First-principles data

| Crystal | Symmetry | Case | Method | Remark | Result |
|---|---|---|---|---|---|
| C | Fd-3m, #227 | Mg substitutional, charge +1, 3 unpaired electrons | HSE06 | from a small supercell, whose images affect the defect strongly | interatomic separation r(Mg-C) for the 4 C atoms closest to Mg 1.85 Å; k_stretch(Mg–C) for the 4 nearest C atoms 21.4 eV/Å² |
| 3C-CSi | F-43m, #216 | Mg at the C position, charge +4, Mg relaxed off the site, like an interstitial beside a vacancy | PBEsol | from a small supercell, whose images affect the defect strongly | Mg–C distance for the 3 nearest C atoms among the neighbors of Mg and of its initial site 2.15 Å; spring constant for stretching between magnesium and each of the 3 closest carbon atoms adjacent to it or to its initial position 4.5 eV/Å²; Mg–Si distance for the 3 nearest Si atoms among the neighbors of Mg and of its initial site 2.37 Å; spring constant for stretching between magnesium and each of the 3 closest silicon atoms adjacent to it or to its initial position 8.6 eV/Å²; 4th shortest Mg···Si contact distance among Si atoms adjacent to Mg or to its initial position 3.22 Å; stretching constant k(Mg–Si) for the 4th nearest Si among atoms neighboring Mg or its starting site 0.2 eV/Å² |